r2SCAN predicts that Ti2RuPd in P4/mmm, No. 123 has an average volume per atom of 15.0 A^3/atom.